DFT results

* Y2NiSn6 (Cmmm, orthorhombic): r²SCAN cell volume per atom 24.2 Å³/atom
* Re4CoOs2Ir (Amm2, orthorhombic): r²SCAN cell volume per atom 13.8 Å³/atom
* Re2O3 (R-3c, rhombohedral): GGA-PBE heat of formation -0.88 eV/atom [experiment: Re2O3 (phase not stated): formation enthalpy -500 kJ/mol (298 K, precipitated)]
* K3Lu3Pt2S10 (Cm): HSE calculated smallest direct gap 2.24 eV
* Ca3SnI8 (R-3m): r2SCAN+rVV10 cell volume per atom 40.4 Å³/atom
* SrMn2GaGe (I4mm, tetragonal): r²SCAN net spin moment 0.00 μB per atom
* LuBiWO6 (Cc, monoclinic): HSE calculated smallest direct gap 4.03 eV, ρ 9.24 g cm⁻³, energy above the convex hull of competing phases 21 meV/atom
* PrOs2Si2 (I4/mmm, tetragonal): GGA-PBE ρ 10.82 g cm⁻³, energy above the convex hull of competing phases -70 meV/atom, total DOS at the Fermi energy 0.53 per eV per atom
* NiVO3 (P-1, triclinic): r²SCAN ρ 5.40 g cm⁻³
* Cr2(BO3)F3 (P2/c, monoclinic): r2SCAN+U ρ 4.23 g cm⁻³, energy above the convex hull of competing phases 18 meV/atom
* KMn2ScS4 (P-3m1): r²SCAN energy gain of the lowest magnetic state found (collinear or noncollinear) over the trial's own order 15.0 meV per magnetic atom, energy gain of noncollinear order at fixed geometry 14.1 meV per magnetic atom, angle between moments on the nearest non-collinearly aligned neighbours 120 degrees, energy lowering from the most stable collinear to a non-collinear spin structure 12.8 meV per magnetic atom, energy gain of noncoplanar order over the lowest coplanar or collinear state 0.0 meV per magnetic atom, energy gain of the most stable spin configuration, collinear or otherwise, over ferromagnetic alignment 134 meV per magnetic atom
* YbCuBi (P63/mmc): r²SCAN cell volume per atom 23.8 Å³/atom